Simulation summary

- monoclinic Ca<sub>2</sub>GaGeAs (space group P2<sub>1</sub>/m), P substitutional on Ge, substituted fraction x = 1/6: r²SCAN ΔE<sub>sub</sub> -0.45 eV
- trigonal Mg<sub>2</sub>Zn<sub>4</sub>SeTe<sub>5</sub> (space group P3m1), neutral Zn antisite on the Te site (site 5 of 5), 36 atoms per supercell: HSE06 (remark: doubtful) net magnetic moment of the simulation cell (spin only) 2 Bohr magnetons
- Ga3AlN3As (space group Cm), In substituting for Al (site 1 of 2), 1 in 4: LDA (remark: doubtful: it includes the strain energy of another functional's geometry) ΔE<sub>sub</sub> 2.43 eV
- Cu3PSe4 (space group Pmn21), Co substituting for Cu (site 2 of 2), 1 in 12: r²SCAN ΔE<sub>sub</sub> 0.41 eV
- Sc6MnBi2 (space group P-62m): HSE12s electronic density of states near the Fermi level (within about 0.4 eV) 0.599 states/eV per atom
- tetragonal MnCoPd<sub>6</sub> (space group P4/mmm), neutral Pd-site vacancy (next to 4 Co and 8 Pd), 32 atoms per supercell: HSE06 electronic density of states near the Fermi level (within about 0.4 eV) 0.496 states/eV per atom, spin polarization around the Fermi energy -45.51 %, net magnetic moment of the simulation cell (spin only) 33.18 Bohr magnetons, largest atomic spin magnetic moment 4.462 Bohr magnetons
- Cd3ZnSTe3 (space group Amm2): HSE06 computed bandgap energy 0.87 eV
- hexagonal Y<sub>6</sub>PtIn<sub>2</sub> (space group P-62m), Ge substitutional on In, substituted fraction x = 1/6: r²SCAN ΔE<sub>sub</sub> -0.57 eV
- V2O3F3 (space group P1), Nb substituting for V (site 1 of 4), 1 in 12: PBEsol (remark: doubtful: two programs disagree under PBEsol) ΔE<sub>sub</sub> -1.13 eV
- hexagonal ordered Si<sub>0.5</sub>Ge<sub>0.5</sub> (space group P6<sub>3</sub>mc), neutral Si-site vacancy (site 2 of 3), 36-atom supercell, Ge-rich conditions: TM (remark: doubtful: it includes the strain energy of another functional's geometry) defect formation energy 3.35 eV
- monoclinic GeSi<sub>6</sub>C<sub>6</sub>Sn (space group Cm), neutral Si-site vacancy (site 5 of 6), supercell size: 28 atoms, reference: pure elements: optB88-vdW (remark: doubtful: it includes the strain energy of another functional's geometry) defect formation energy 0.27 eV
- Ta<sub>4</sub>AlC<sub>3</sub> MAX phase, F substitutional on C (site 2 of 2), 16.7% F substitution: r²SCAN+SOC electronic density of states near the Fermi level (within about 0.4 eV) 0.398 states/eV per atom
- monoclinic YHf<sub>2</sub>Zr<sub>3</sub>N<sub>6</sub>(100) surface (space group C2/m), film 6.9 angstroms in thickness: r²SCAN work function 2.27 eV
- monoclinic NbOBr<sub>2</sub> (space group C2), two-dimensional crystal, 1-layer-thick film: rVV10 ionization potential 5.84 eV
- tetragonal HfTiMoPd(110) surface (space group P4mm), film 9.1 angstroms in thickness: LDA (VWN) electronic density of states near the Fermi level (within about 0.2 eV) 1.062 states/eV per atom
- orthorhombic TiHf<sub>2</sub>NbO<sub>8</sub> (space group Cmm2), neutral Nb antisite on the Hf site (site 1 of 2), supercell size: 24 atoms, reference: pure elements: PET-OMat-S (machine-learned potential) defect formation energy 3.08 eV
- tetragonal LaNi<sub>2</sub>SnP(100) surface (space group P4/nmm), film 10.6 angstroms in thickness: r²SCAN work function 3.81 eV
- KAuBr3 (space group C2/m): optB88-vdW electron band mass 0.34 m_0
- Ba2PdCuP2 (space group P-6m2), (11-20) surface, 8.3 Å film: LDA work function 3.29 eV
- SnGe3 (space group P2/m), (100) surface, 13.6 Å film, hydrogen-capped: HSE06 (remark: doubtful: a label or description may not fit the structure that was computed) computed bandgap energy 0.47 eV
- Y3GeTe2 (space group P-3m1), neutral B interstitial, 24-atom cell, from the pure elements: WC (remark: doubtful: it includes the strain energy of another functional's geometry) defect formation energy 2.49 eV
- monoclinic AuPS<sub>2</sub> (space group Pm), two-dimensional crystal, 2L: HSE06+D3 (remark: doubtful) E<sub>vac</sub> − E<sub>CBM</sub> 3.68 eV
- tetragonal ScCo<sub>2</sub>NiC (space group P4/mmm), neutral C-site vacancy, 30 atoms per supercell: PBEsol mean outward relaxation of the nearest neighbours around the defect -0.040 angstrom, maximum change in position of a host atom 0.095 angstrom
- tetragonal Fe<sub>2</sub>Pt<sub>9</sub>Zn (space group P4/mmm), neutral Fe antisite on the Pt site (site 1 of 4), 48 atoms per supercell: PBEsol electronic density of states near the Fermi level (within about 0.4 eV) 0.897 states/eV per atom, spin polarization around the Fermi energy -23.90 %, net magnetic moment of the simulation cell (spin only) 37.49 Bohr magnetons, largest atomic spin magnetic moment 3.255 Bohr magnetons
- PdSe (space group R3m), (11-20) surface, 21.2 Å film: r²SCAN computed bandgap energy 0.00 eV [experimental value: PdSe (B34, P42/m): band gap = 0.2 eV (polycrystal, thermal gap, n-type)]
- orthorhombic Ca<sub>3</sub>Al<sub>2</sub>Si<sub>2</sub>(010) surface (space group Immm), film 4.5 angstroms in thickness: PBEsol surface energy γ 0.92 J/m^2
- monoclinic Y<sub>6</sub>InTe<sub>5</sub> (space group C2/m), neutral Y-site vacancy (site 1 of 2), 36 atoms per supercell: MS-PBEl electronic density of states near the Fermi level (within about 0.4 eV) 0.362 states/eV per atom
- Zr2ZnIn (space group I4/mmm): LDA (remark: doubtful: it includes the strain energy of another functional's geometry) formation energy per atom -0.33 eV per atom
- NbMn4In (space group F-43m), Ge substituting for In, 1 in 4: r²SCAN electronic density of states near the Fermi level (within about 0.4 eV) 0.942 states/eV per atom, spin polarization around the Fermi energy -8.42 %, net magnetic moment of the simulation cell (spin only) 31.57 Bohr magnetons, largest atomic spin magnetic moment 3.039 Bohr magnetons
- orthorhombic Mg<sub>3</sub>SiGe (space group Pmc2<sub>1</sub>): PBEsol formation energy per atom -0.13 eV per atom
- tetragonal Ni<sub>4</sub>InSn<sub>6</sub> (space group I-42m): r²SCAN electronic density of states near the Fermi level (within about 0.4 eV) 0.490 states/eV per atom
- trigonal SrCaSn (space group P31m), neutral Sn-site vacancy (next to 6 Ca and 3 Sr), 27 atoms per supercell: HSE06 (remark: doubtful: the moment doesn't fit the electron count, so bands are partly filled on this k-mesh) computed gap between the highest occupied and lowest unoccupied levels 0.000 eV, net magnetic moment of the simulation cell (spin only) 1 Bohr magnetons, largest atomic spin magnetic moment 0.020 Bohr magnetons